DFT results

Within r2SCAN, Ga4P3Bi (I-42m) is found to have a calculated energy gap of 0.87 eV. PbZnOTe (P6₃mc, hexagonal) was studied in WC (remark: doubtful: it includes the strain energy of another functional's geometry), where its formation energy per atom equals -0.74 eV per atom. Within PBEsol, Mg7FeO8 (P4/mmm) is found to have a net magnetization of 0.25 μ_B/atom. BaAgNiAl₅ (C2/m, monoclinic) (+0.75% uniaxial strain along [010]) was studied in PBEsol, where its density of electronic states g(E) within roughly 0.4 eV on either side of the Fermi level equals 0.324 states/eV per atom, its strain energy per atom equals 0.346 meV atom⁻¹ and its uniaxial stress σ (positive in tension) equals 0.824 GPa. Within r2SCAN+SOC, Ti6IrBi (Pm-3) is found to have a density of electronic states g(E) within roughly 0.2 eV on either side of the Fermi level of 0.999 states/eV per atom. Within rev-vdW-DF2+SOC, MnS₂ (P3̄m1, trigonal) (+1.2% biaxial strain in the (0001) plane) is found to have a density of electronic states g(E) within roughly 0.2 eV on either side of the Fermi level of 0.469 states/eV per atom, a largest local spin magnetic moment μ_spin of 2.785 μ_B and a max. abs. orbital moment on a single atom of 0.001 μ_B. As measured, unstrained MnS2 (pyrite, Pa-3) has an ordered moment of 5 μB (for Mn). Ga₃AlTeSe₃ (P3m1, trigonal) (+1.5% biaxial strain in the (0001) plane) was studied in r2SCANh, where its calculated lowest direct bandgap equals 1.167 eV. Within HSE06, LaZnGa (C2/m, monoclinic) (remark: doubtful: it includes the strain energy of another functional's geometry) is found to have a total energy with respect to the Imm2 structure of -7.04 meV atom⁻¹. Within r2SCAN, Nb3Au2 (I4/mmm) (+1% biaxial strain in the (001) plane) is found to have a relative change in the (001) interplanar spacing of -0.929 %. Within r2SCAN, Zr₃V (Cmcm, orthorhombic) is found to have a density of electronic states g(E) within roughly 0.2 eV on either side of the Fermi level of 1.153 states/eV per atom. Li6PSe5Cl (F-43m) was studied in LAK (remark: doubtful), where its direction-averaged hole mass m_h (harmonic mean) equals 2.104 mₑ. higher manganese silicide Mn₄Si₇ (-0.8% uniaxial strain along [001]) was studied in HSE06, where its average electron effective mass equals 1.50 mₑ. Within PBEsol, AgAlZrSe4 (I-4) is found to have a formation energy per atom of -0.73 eV per atom. CdSnSTe (R3m) was studied in PET-OMat-S (machine-learned potential), where its G_VRH equals 11.65 GPa, its E_VRH equals 31.88 GPa, its highest Γ-point phonon frequency of the simulation cell equals 191.0 cm-1, its E − E(P21/m ordering) equals 1.230 meV atom⁻¹, its ν_VRH equals 0.369 and its isotropic aggregate V_P equals 3.053 km/s. Within PET-OMat-S (machine-learned potential), Fe3Ni4Si (I4/mmm) is found to have a bulk modulus B of 181 GPa. Within optB88-vdW, PbHg3SSe3 (P3m1) (-4.5% biaxial strain in the (0001) plane) is found to have a volume per atom of 30.1 Å^3/atom.